DFT results

According to r2SCAN, EuIrSi3 (I4mm) has an average self-force constant of Eu of 107 N/m, an average self-force constant of Ir of 288 N/m and an average self-force constant of Si of 139 N/m.